Computed values

Task: estimate the DFT-PBEsol result for antifluorite Li2Se (space group Fm-3m) (at 4 GPa).
Answer: conduction-band effective mass 0.35 mₑ

Q: What does DFT-r2SCAN give for MoWC (space group P3m1)?
A: The bulk resistivity at room temperature is 13.9 μΩ-cm.

Q: What does DFT-r2SCAN give for TiWCSi (space group Pmm2)?
A: The mass per unit volume is 8.530 g/cm3, the ⟨dNN⟩ is 2.288 Å, the cell parameter a is 2.840 Å, the b is 2.946 Å, the lattice parameter c is 6.324 Å and the avg. NN distance at the Ti site (2 neighbors) is 2.184 Å.

Q: What does DFT-PBEsol give for rock-salt CsI?
A: The shear modulus (VRH average) is 4.44 GPa, the Young's modulus (Voigt–Reuss–Hill average) is 11.61 GPa, the stiffness matrix element C11 is 24.94 GPa, the stiffness matrix element C12 is 2.63 GPa and the stiffness matrix element C44 is 2.12 GPa.
Measurements on CsI (Pm-3m) find a shear modulus of 7.4 GPa (298 K, Hill average of single-crystal elastic constants, ultrasonic). Measurements on CsI (cubic, Pm-3m) find a Young's modulus of 18 GPa (polycrystal, 293 K).

Task: estimate the DFT-PBEsol result for TiTa3C4 (space group Pm-3m).
Answer: atomic volume 10.7 Å³ per atom

Q: What does rev-vdW-DF2 give for CuScS2 (space group P3m1)?
A: The conduction-band effective mass is 0.74 mₑ.

Task: estimate the DFT-PBEsol result for zinc-blende InP (+1.5% biaxial strain in the (111) plane).
Answer: cell parameter a 5.923 Å, mass per unit volume 4.663 g/cm3, ⟨dNN⟩ 2.550 Å, shortest bond length from In to its first coordination sphere 2.550 Å, maximum distance from In to its first-shell neighbors 2.569 Å and strain perpendicular to the (111) plane -0.911 %
When unstrained InP (F-43m) is measured, the density is 4.79 g/cm³ (300 K). When unstrained InP (sphalerite, F-43m) is measured, a = 5.869 Å (298 K).

Task: estimate the DFT (LDA) result for B3 BeSe.
Answer: shear modulus (VRH average) 56.14 GPa, Young's modulus (Voigt–Reuss–Hill average) 137.6 GPa, stiffness matrix element C11 137.3 GPa, stiffness matrix element C12 56.84 GPa and stiffness matrix element C44 70.17 GPa

Q: What does DFT-PBEsol give for NiAs-type RhTe (remark: doubtful)?
A: The ΔHf is -0.33 eV atom⁻¹.

Task: estimate the DFT-PBEsol result for L12 Pt3Ag.
Answer: mass per unit volume 18.85 g/cm3, ⟨dNN⟩ 2.785 Å, cell parameter a 3.938 Å, average bond length from Pt to its 12 closest atoms 2.785 Å and average bond length from Ag to its 12 closest atoms 2.785 Å
When it is measured, a = 3.9 Å (AuCu3 I type (L1_2)).

Task: estimate the PET-OMat-S (machine-learned potential) result for TaNbMoP3 (space group P3m1).
Answer: stiffness matrix element C44 181.7 GPa, isotropic Poisson ratio (VRH) 0.237, polycrystalline longitudinal sound velocity 6.610 km s⁻¹, shear sound speed (polycrystalline) 3.881 km s⁻¹ and Debye characteristic temperature from elastic data 513.5 K

Q: What does DFT-PBEsol give for Al3PAs2 (space group I-4m2)?
A: The cell parameter a is 3.970 Å, the lattice parameter c is 16.80 Å, the mass per unit volume is 3.282 g/cm3 and the ⟨dNN⟩ is 2.420 Å.